compound  space group  case  functional  remark  result
VAu  Pmma, orthorhombic  with the lattice vectors of VPt  DFT (PBEsol)  -  average nearest-neighbor distance ⟨dNN⟩ 2.659 angstrom; mean distance d_avg of the 12 nearest atoms from the Au site 2.696 angstrom
RuAl2  Fddd, orthorhombic  +1.5% [010] uniaxial strain  hybrid DFT (HSE06)  -  calculated minimum direct energy gap 1.725 eV; elastic strain energy 2.941 meV/atom; σ (uniaxial, tension positive) 4.537 GPa
SbFeO3  Pm, monoclinic  -  TM  not the ground state  highest spin moment of any atom 3.959 Bohr magnetons
La3Zn2Si  P4/mmm, tetragonal  -  DFT (PBEsol)  -  wavenumber of the lowest-lying optical phonon at the Brillouin zone centre (negative if imaginary) 40.61 1/cm
strontium carbonate  R3m, rhombohedral  biaxial ε∥ = -0.75%, (11-20) plane  hybrid DFT (HSE06)  -  calculated band-gap energy 6.30 eV
copper tantalum selenide  P-43m, cubic  -  DFT (LDA)  -  formation energy from the elements -0.29 eV atom⁻¹
IrCu  Pm-3m, cubic  -  hybrid DFT (HSE06)  without LO-TO splitting  highest-frequency Γ mode without LO–TO splitting 256 1/cm
InAu2Sb  Pm  -  hybrid DFT (HSE06)  doubtful: it includes the strain energy of another functional's geometry  formation energy from the elements -0.10 eV atom⁻¹
V2Al3  C2/m  +1% uniaxial strain along [001]  PET-OMAD-S (machine-learned potential)  -  elastic strain energy 0.756 meV/atom; σ (uniaxial, tension positive) 1.642 GPa
lithium aluminum disulfide  P63/mmc, hexagonal  -  GW (G0W0 from LDA)  -  calculated band-gap energy 3.28 eV
Li2HfBr6  P-31m, trigonal  -  HSE06+D3  -  wavenumber of the lowest-lying optical phonon at the Brillouin zone centre (negative if imaginary) 61.02 1/cm
Al2B2As3P  Pm, monoclinic  -  DFT (LDA)  doubtful: it includes the strain energy of another functional's geometry  mixing energy relative to AlBP2 and AlBAs2 in the Pmn21 structure 24.66 meV/atom
FrKI2  R-3m, rhombohedral  -  AM05  -  formation energy from the elements -1.53 eV atom⁻¹
LiTaRuGe  F-43m, cubic  -  DD-r²SCANH  -  calculated band-gap energy 1.11 eV
ScPtPdIn  F-43m, cubic  (111) biaxial strain, ε∥ = -3.6%, ε⊥ = 0  DFT (LDA)  -  average DOS within approximately ±0.2 eV of the Fermi level 0.458 states/eV per atom; ⟨vF⟩ 6.631 10⁵ m/s
MgSnPbAs2  Cm, monoclinic  -  HSE12s  -  mean atomic volume 25.6 Å³ per atom
NaAuSrSe2  P2/c  -  revTPSS  -  calculated minimum direct energy gap 2.550 eV
CsCl-type TiRe  -  -  DFT (PBEsol)  -  room-temperature resistivity 5.5 micro-ohm cm
tricalcium tungstate  C2/m, monoclinic  +3% strain along [100], no Poisson relaxation  DFT (r2SCAN)  -  elastic strain energy 8.110 meV/atom; σ (uniaxial, tension positive) 6.403 GPa
NaAg2ScCl6  R-3, rhombohedral  +2% strain along [1-100], no Poisson relaxation  DFT (PBEsol)  -  elastic strain energy 1.203 meV/atom; σ (uniaxial, tension positive) 0.811 GPa
InPS3Se  P1, triclinic  -1.5% [001] uniaxial strain  HISS  -  calculated minimum direct energy gap 3.753 eV
PtZn2Al  P63/mmc, hexagonal  -  DFT (LDA)  -  average DOS within approximately ±0.2 eV of the Fermi level 0.218 states/eV per atom
Cu4Sn  I4/m, tetragonal  biaxial ε∥ = -1.6%, (001) plane  PET-MAD-S 1.6 (machine-learned potential)  without LO-TO splitting  highest-frequency Γ mode without LO–TO splitting 209 1/cm
Rb2CsKAg4Te4  C2/m, monoclinic  -  hybrid DFT (HSE06)  -  Γ-point frequency of the computational cell's topmost phonon branch 140.8 1/cm; mixing energy relative to RbKAg2Te2 and RbCsAg2Te2 in the P-3m1 structure 7.177 meV/atom